Simulation summary

Task: estimate the r2SCAN meta-GGA result for a (100)-oriented HfNTi$_2$ surface (Cmmm) (slab: large).
Answer: energy of chlorine adsorption with the regularized-restored SCAN (r²SCAN) functional -3.00 eV, adsorption energy of OH calculated with the r²SCAN functional -2.71 eV and difference in adsorption energy (Cl minus OH) at the r2SCAN level -0.29 eV